Q: What does DFT-PBEsol give for Ta4MoWFe2 in P4/mmm (1:1 superlattice)?
A: The single-crystal elastic constant C11 is 382.4 GPa, the single-crystal elastic constant C12 is 178.2 GPa, the single-crystal elastic constant C13 is 162.8 GPa, the single-crystal elastic constant C33 is 418.3 GPa, the single-crystal elastic constant C44 is 69.50 GPa and the Poisson's ratio (Hill) is 0.346.

Task: estimate the SevenNet-l3i5 (machine-learned potential) result for CoPdMnNi in R-3m (2:2 superlattice).
Answer: single-crystal elastic constant C11 380.9 GPa, single-crystal elastic constant C12 254.8 GPa, single-crystal elastic constant C13 198.5 GPa, single-crystal elastic constant C33 550.3 GPa and single-crystal elastic constant C44 -1.17 GPa

Task: estimate the DFT-PBEsol result for FeCo2Ir2ZnGa2 in P4/mmm (2:2 superlattice).
Answer: single-crystal elastic constant C11 378.7 GPa, single-crystal elastic constant C12 122.2 GPa, single-crystal elastic constant C13 179.8 GPa, single-crystal elastic constant C33 320.3 GPa, single-crystal elastic constant C44 129.4 GPa and Poisson's ratio (Hill) 0.307